DFT results

interstitial H in amorphous In-Ga-Sn-Zn oxide (In:Ga:Sn:Zn = 2:1:1:2), mean over samples by r2SCAN + transition-state theory (remark: a learned potential made the glass; the activation energy is too high, to judge by measurements on In-Ga-Zn oxides) => log10 of the defect diffusivity in cm²/s, charge +1, 100 °C -17.8, log10 of the defect diffusivity in cm²/s, charge +1, 200 °C -14.3, log10 of the defect diffusivity in cm²/s, charge +1, 300 °C -12.0, log10 of the defect diffusivity in cm²/s, charge +1, 400 °C -10.5
zinc-blende GaP, nearest-neighbor V_Ga–O_P pair, charge 0, C3v symmetry, local vibrational mode: the 2nd highest of 2, in a phonon gap by r2SCAN (remark: its lab check passed, but had no case like this) => harmonic wavenumber shift Δν on substituting ¹⁸O for ¹⁶O at the defect's oxygen site -10.6 1/cm
c-Si, nearest-neighbor F_i–Bi_Si pair, in its lowest form at each charge by r2SCAN => algebraically smallest eigenvalue of Pij, the elastic dipole tensor, in the 0 charge state (positive if the crystal expands) 14.1 eV, middle principal value of the elastic dipole tensor Pij at q = 0 (positive = expands the crystal) 14.1 eV, highest principal component of the elastic dipole tensor, P_max (charge state 0, positive for expansion of the host) 14.4 eV
Al3InAs4 (space group P-43m), point defect Li_In, an ordered alloy by r2SCAN with HSE06 band edges (remark: not converged with the cell's size) => (−/2−) level relative to the valence band maximum 0.61 eV, (−/2−) level's depth below the conduction band minimum 1.54 eV
a single V adatom on graphene by r2SCAN+rVV10 (remark: this method missed its lab check on metal adatoms) => adatom binding energy relative to the free atom (negative = bound) -1.094 eV
otherwise adsorbate-free AlN(10-10) surface, reaction H2(g) + Cl* → H* + HCl(g) (exchange with a surface group; the molecule's H atom bonds to the surface group's Cl atom, and the rest of the molecule stays on the surface) at a surface Al atom, a neighbouring N bears H, 1.23 nm² cell by ωB97M-V//r2SCAN+rVV10 (remark: not checked against measurements; no saddle was found) => Ea (relative to the adsorbed state) 2.72 eV
the reaction CH3CH2OH* → CH3CHOH* + H* on Mo(110) precovered with 2.3 (Cp) per nm², 1.75 nm² cell by harmonic transition-state theory on r2SCAN+rVV10//rev-vdW-DF2 (remark: the same calculation in rev-vdW-DF2 missed its lab check on clean surfaces' barriers) => log10 k_fwd (s⁻¹) at 200 °C 4.8, log10 k_fwd (s⁻¹) at 300 °C 6.0, log10 k_fwd (s⁻¹) at 400 °C 7.0, log₁₀(k_−1/s⁻¹), reverse step, per site with θ = 1 for each reacting adsorbate, T = 300 °C 0.6
SiH2I adsorbed at 13.4 Si nm⁻² precoverage on the Ni-terminated δ-Ni2Si(100) surface (axes b<a<c), 1.05 nm² cell by RPBE//rev-vdW-DF2 (remark: the same calculation in rev-vdW-DF2 missed its lab check on clean surfaces; the surface itself rearranges) => formation energy relative to SiH4(g), HI(g) and H2(g) -1.13 eV
In-Ga-Zn oxide (amorphous, 3:1:1 metal atomic ratio), O atom (bonded to 4 In; 3.47 Å from the defect) at an O vacancy holding one H (charge +1; as H on metal; the missing O was bonded to 2 In and 2 Zn; nearest metals Zn at 1.7 Å, Zn at 1.8 Å, In at 2.5 Å, In at 2.7 Å and Zn at 3.6 Å) by r2SCAN (remark: such values missed their lab check; a learned potential made the glass) => ¹⁷O quadrupolar coupling constant C_Q 3.74 MHz, asymmetry parameter of the nuclear quadrupole interaction 0.59
Se_S in a puckered SnS single layer without substrate by HSE06 (remark: the defect holds the carrier little better than the perfect sheet does; one charge is never the lowest in HSE06 (negative U); an unsure charge correction; such values missed their lab check) => (2+/+) level relative to the valence band maximum 0.02 eV, (2+/+) level's depth below the conduction band minimum 2.21 eV, CTL (+2/+1) w.r.t. vacuum -5.19 eV
4H-SiC (space group P63mc), N on C's site next to O on C's site, 4H polytype, charge -1, C1 symmetry, local vibrational mode: the highest of 2, an asymmetric Si-O-Si stretch by r2SCAN => harmonic wavenumber shift Δν on substituting ¹⁸O for ¹⁶O at the defect's oxygen site -30.9 1/cm, harmonic ν̃(¹³C) − ν̃(¹²C) with one nearby C substituted -7.0 1/cm
the reaction WCl6* + Si* → WCl5* + SiCl* on Si-terminated tetragonal WSi2(112) precovered with 14.5 Si per nm², 1.24 nm² cell by RPBE//rev-vdW-DF2 (remark: the layer rearranges into a lower form than its reference; an adsorbed state may be short-lived; the surface itself rearranges; the search may have missed a lower arrangement of the layer) => activation energy Ea (reference: reactants adsorbed separately) 1.12 eV